Calculated properties

rev-vdW-DF2 gives Bi1 Ga4 N1 P2 (No. 25) a volume of 20.6 Å³ per atom.